{"compound": "bare C54-TiSi2(001)", "system": "tricarbonyl(trimethylenemethane)ruthenium adsorbed on a full inhibitor layer of butanal (bound by butanal → C4H7O* + H*; 3.8 per nm²), less one molecule per cell,, 1.57 nm² cell", "method": "optB88-vdW//r2SCAN+rVV10", "remark": "not checked against measurements; the inhibitors move aside, over an unknown barrier; the slab has a lower form", "molecular adsorption energy (negative if bound) [eV]": -0.88}
{"compound": "Ge(110):H (1 H per top Ge)", "system": "etch step (*Ge)(*GeH)2GeH + H2O(g) + NH3(g) → (*Ge)(*GeH)2Ge(OH) + H2(g) + NH3(g) (H2O replacing H, with NH3 as the proton's relay), 1.36 nm² supercell", "method": "r2SCAN+rVV10", "remark": "this method missed its lab check on barriers", "activation energy from the adsorbed state [eV]": 1.46, "relative TS energy (separated reactants = 0) [eV]": 0.86, "reverse activation barrier with respect to the adsorbed final state [eV]": 1.21}